DFT results

We ran r2SCAN on r2SCAN+rVV10 geometries on an unsupported 6-cation-layer (001) slab cleaved from ferroelectric o-Hf0.5Zr0.5O2 (Pca21) (polar axis c, Hf and Zr in alternate planes, 1×2 cell, with 2 × (OH⁻ added on the positive face and H⁺ added on the negative face), doped with 1 La for Hf and 1 interstitial H per 53 Å² cell, dopants in the outermost cation layer at the polarization's negative face) (remark: not checked against measurements; sensitive to the arrangement of H) and found that its change on doping in the vacuum-level step (polarization's positive face minus polarization's negative face) is 0.50 eV.
We ran r2SCAN+rVV10 on a free-standing (100) film of 6 cation layers cut from polar orthorhombic (Pca21) Hf0.5Zr0.5O2 (polar axis c, Hf and Zr in alternate planes, 1×2 cell, bare, doped with 1 Si for Hf per 51 Å² cell, dopants in the middle layers) (remark: not checked against measurements; includes the doped film's leaving its phase; its sign can depend on which middle layer the dopants took) and found that its change on doping in the vacuum-level step (face with the higher vacuum level before doping minus face with the lower vacuum level before doping) is -0.04 eV.